{"compound": "Sn2GeSiO8", "space_group": "P2/m", "system": "-1% biaxial strain in the (001) plane", "method": "MACE-MPA-0 (machine-learned potential)", "elastic strain energy [meV per atom]": 2.113, "average in-plane normal stress (+ tensile, − compressive) [GPa]": -3.176}
{"compound": "rhombohedral Pb5C4Ge", "space_group": "R3m", "system": "under 6 GPa", "method": "PBE+D3(BJ)", "average DOS within approximately ±0.2 eV of the Fermi level [states/eV per atom]": 0.193}
{"compound": "tetragonal Cr2P (dichromium phosphide)", "space_group": "I4_1/amd", "method": "revPBE", "remark": "doubtful: it includes the strain energy of another functional's geometry", "ΔE_f [eV atom⁻¹]": 0.3}
{"compound": "orthorhombic Pb2ZrTiO6 (PZT 50/50)", "space_group": "Amm2", "method": "DFT-PBE", "remark": "doubtful: the cell is unstable against strain in DFT", "bulk modulus K [GPa]": 101, "experiment": "PbZr0.5Ti0.5O3 (alloy): bulk modulus 76 GPa (ceramic, sample possibly porous)"}
{"compound": "TaW", "space_group": "R-3m", "method": "PET-MAD-S 1.6 (machine-learned potential)", "ΔE (vs. Cmmm phase) [meV per atom]": 445.0}
{"compound": "tetragonal Na2Zn2CSe", "space_group": "P4mm", "method": "RPBE+D3", "hole effective mass (harmonic mean over directions) [m_e]": 0.812}
{"compound": "rhombohedral K2Li2Ta3NbO12", "space_group": "R3", "method": "SevenNet-0 (machine-learned potential)", "remark": "without LO-TO splitting", "highest-frequency Γ mode without LO–TO splitting [cm⁻¹]": 911}
{"compound": "rhombohedral SbGaNAs", "space_group": "R3m", "method": "DFT-PBEsol", "average DOS within approximately ±0.2 eV of the Fermi level [states/eV per atom]": 0.432, "average Fermi velocity [10⁵ m/s]": 5.720}
{"compound": "t-zirconia", "system": "-1.5% biaxial strain parallel to (001), zero out-of-plane strain", "method": "DFT-PBEsol", "total (electronic + ionic) dielectric constant": 36, "experiment": "unstrained ZrO2 (tetragonal, P42/nmc): static permittivity 26 (ceramic, 298 K, at 100 kHz)"}
{"compound": "trigonal HfPb5C3Ge3", "space_group": "P3m1", "system": "under 4 GPa", "method": "DFT-PBEsol", "average DOS within approximately ±0.4 eV of the Fermi level [states/eV per atom]": 0.444}
{"compound": "rhombohedral NiFe", "space_group": "R-3m", "method": "MS2", "average DOS within approximately ±0.2 eV of the Fermi level [states/eV per atom]": 0.868, "average Fermi velocity [10⁵ m/s]": 3.741, "spin polarization near E_F [%]": -65.24, "largest local spin magnetic moment μ_spin [μ_B]": 2.670, "experiment": "Fe0.5Ni0.5 (alloy, Fm-3m): ordered moment 2.6 μB (for Fe, neutron diffraction and magnetometry)"}
{"compound": "trigonal Al3NP2", "space_group": "P3m1", "system": "(0001) biaxial strain, ε = -3%", "method": "DFT-r2SCAN", "lowest ω_opt(Γ) (< 0 if imaginary) [cm⁻¹]": 94.93}
{"compound": "1T-tin disulfide", "system": "(0001) biaxial strain, ε = -2.4%", "method": "HSE06@PBE", "calculated bandgap [eV]": 2.1, "experiment": "unstrained SnS2 (hexagonal, P-3m1): band gap 2.3 eV"}
{"compound": "WReO6", "space_group": "P4/mbm", "method": "PET-OMAD-S (machine-learned potential)", "bulk modulus K [GPa]": 168}
{"compound": "gamma-TiCu", "method": "AM05", "average DOS within approximately ±0.2 eV of the Fermi level [states/eV per atom]": 0.616, "average Fermi velocity [10⁵ m/s]": 3.639}
{"compound": "Li8PbO6", "space_group": "R-3", "method": "DFT-PBEsol", "remark": "without LO-TO splitting", "highest-frequency Γ mode without LO–TO splitting [cm⁻¹]": 610}
{"compound": "tetragonal VO2 (vanadium dioxide)", "space_group": "I4_1/amd", "system": "under 3 GPa", "method": "DFT-PBEsol", "total magnetic moment per atom [Bohr magnetons per atom]": 0.3}
{"compound": "hexagonal Nb4P2O", "space_group": "P-6m2", "system": "under 2 GPa", "method": "DFT-PBEsol", "a-axis lattice constant [Å]": 3.462, "c-axis lattice parameter [Å]": 10.26, "ρ [g/cm^3]": 7.009, "mean nearest-neighbor separation [Å]": 2.249, "shortest O–X distance (X in the first shell) [Å]": 1.999, "distance from oxygen to the furthest atom in its first coordination sphere [Å]": 2.140}
{"compound": "2H-aluminum phosphide", "system": "under 3 GPa", "method": "GW (G0W0 from PBE)", "calculated smallest direct gap [eV]": 3.426, "experiment": "AlP (zincblende, F-43m) at ambient pressure: smallest direct gap 3.62 eV (298 K)"}
{"compound": "monoclinic SnGeO2", "space_group": "Cm", "method": "HSEsol", "calculated smallest direct gap [eV]": 2.961}
{"compound": "monoclinic In2GaAl3N6", "space_group": "Cm", "system": "(001) biaxial strain, ε = +0.75%", "method": "PET-OMat-S (machine-learned potential)", "elastic strain energy [meV per atom]": 1.296, "average in-plane normal stress (+ tensile, − compressive) [GPa]": 2.189}
{"compound": "rhombohedral GaAlO3", "space_group": "R3c", "method": "MACE-MPA-0+D3(BJ) (machine-learned potential)", "configurational energy relative to the ordered R32 structure containing 71% unlike pairs [meV per atom]": -7.959}
{"compound": "rhombohedral Hf2NbN2", "space_group": "R3m", "method": "DFT-PBE", "ΔE_f [eV atom⁻¹]": -1.3}
{"compound": "trigonal Al3P2As", "space_group": "P3m1", "system": "+1.5% strain along [1-100], no Poisson relaxation", "method": "PBE0@PBE", "calculated smallest direct gap [eV]": 3.080}
{"compound": "rhombohedral CoTiO3 (cobalt titanate)", "space_group": "R-3", "system": "(10-10) biaxial strain, ε = -1.5%", "method": "rigid-ion Morse (force field)", "elastic strain energy [meV per atom]": 4.478, "average in-plane normal stress (+ tensile, − compressive) [GPa]": -4.638}
{"compound": "orthorhombic Rb2MnSe2", "space_group": "Ibam", "system": "(100) biaxial strain, ε = +1.2%", "method": "DFT-PBE", "largest local spin magnetic moment μ_spin [μ_B]": 4.186, "elastic strain energy [meV per atom]": 0.979, "average in-plane normal stress (+ tensile, − compressive) [GPa]": 0.356}
{"compound": "orthorhombic AlB3N3P", "space_group": "Pmm2", "method": "SCAN", "remark": "doubtful", "conduction-band effective mass [m_e]": 0.56}
{"compound": "tetragonal Fe3Ni5Zn2", "space_group": "P4/mmm", "system": "(001) biaxial strain, ε = +1.5%", "method": "PET-OMat-S (machine-learned potential)", "elastic strain energy [meV per atom]": 2.442, "average in-plane normal stress (+ tensile, − compressive) [GPa]": 2.219}
{"compound": "NaMnP", "space_group": "P4/nmm", "system": "-1.5% biaxial strain in the (100) plane", "method": "SevenNet-0 (machine-learned potential)", "elastic strain energy [meV per atom]": 1.961, "average in-plane normal stress (+ tensile, − compressive) [GPa]": -1.226}
{"compound": "orthorhombic Na4SeSO8", "space_group": "F222", "system": "uniaxial [100] strain of -2.4%", "method": "HSE06+D3(BJ)", "calculated smallest direct gap [eV]": 6.026}
{"compound": "monoclinic GaAl", "space_group": "Cm", "method": "DFT (LDA)", "average DOS within approximately ±0.2 eV of the Fermi level [states/eV per atom]": 0.385}
{"compound": "rutile-type nickel fluoride", "method": "PBEsol+U", "largest local spin magnetic moment μ_spin [μ_B]": 1.793, "experiment": "ordered moment 2 μB (rutile, for Ni)"}